{"compound": "AlSb", "space_group": "F-43m", "system": "in shear on (111) along [11-2], other stresses relaxed", "method": "r2SCAN", "volumetric strain at a shear strain of 42% [%]": -6.7, "volumetric strain at a shear strain of 45.5% [%]": -7.9}
{"compound": "Co", "space_group": "Fm-3m", "system": "in shear on (111) along [1-10], other stresses relaxed", "method": "PBEsol", "volumetric strain at a shear strain of 17.5% [%]": 0.9}
{"compound": "copper", "space_group": "Fm-3m", "system": "ordered alloy formed by replacing 1 out of every 16 Cu atoms with Al, charge-neutral Cu₁₅Al supercell (Im-3m) under uniaxial tensile stress along [110]", "method": "r2SCAN", "ΔV/V0 at 8.1% tensile strain [%]": 1.4, "ΔV/V0 at 8.8% tensile strain [%]": 1.4, "ΔV/V0 at 10% tensile strain [%]": 1.2}
{"compound": "wolfram", "space_group": "Pm-3n", "system": "A15, [010](001) shear, all other σij = 0", "method": "r2SCAN", "volumetric strain at a shear strain of 1.4% [%]": 0.0, "volumetric strain at a shear strain of 3.5% [%]": 0.0, "volumetric strain at a shear strain of 7% [%]": 0.1, "volumetric strain at a shear strain of 10.5% [%]": 0.3, "volumetric strain at a shear strain of 14% [%]": 0.5, "volumetric strain at a shear strain of 17.5% [%]": 0.8}
{"compound": "titanium(III) nitride", "space_group": "Fm-3m", "system": "ordered alloy formed by replacing 1 out of every 8 Ti atoms with Cu, cell formula Ti₇CuN₈, SG R3m, charge 0, tensile axis [100], other σij = 0", "method": "r2SCAN", "remark": "the cell distorts with no load, and only one orientation of that was followed", "ΔV/V0 at 1% tensile strain [%]": 0.4, "ΔV/V0 at 2.5% tensile strain [%]": 1.2, "ΔV/V0 at 5% tensile strain [%]": 2.6, "ΔV/V0 at 6.2% tensile strain [%]": 3.3, "ΔV/V0 at 7.5% tensile strain [%]": 4.1, "ΔV/V0 at 8.8% tensile strain [%]": 4.9}
{"compound": "cadmium(II) selenide", "space_group": "P6₃mc", "system": "B4 structure, tensile axis ∥ [0001], uniaxial stress state", "method": "r2SCAN", "ΔV/V0 at 15% tensile strain [%]": 7.4, "ΔV/V0 at 16.5% tensile strain [%]": 8.8, "ΔV/V0 at 17.5% tensile strain [%]": 9.9, "ΔV/V0 at 18.1% tensile strain [%]": 10.8, "ΔV/V0 at 18.8% tensile strain [%]": 11.8, "ΔV/V0 at 20% tensile strain [%]": 13.9}
{"compound": "tantalum(IV) carbide", "space_group": "Fm-3m", "system": "tensile loading in the [110] direction, uniaxial stress state", "method": "r2SCAN", "remark": "past the first instability in r2SCAN", "ΔV/V0 at 25% tensile strain [%]": 12.1, "ΔV/V0 at 27.5% tensile strain [%]": 13.5, "ΔV/V0 at 30% tensile strain [%]": 14.8, "ΔV/V0 at 32.5% tensile strain [%]": 16.5, "ΔV/V0 at 35% tensile strain [%]": 18.0, "ΔV/V0 at 37.5% tensile strain [%]": 19.5}